cubic Pd (palladium) (space group Fm-3m), C trapped at a vacancy, C in 5-fold Pd coordination | r²SCAN (remark: run without spin, though r2SCAN would give the crystal moments) | net Bader charge of carbon: -0.29 e | V_Bader(C): 7.9 Å3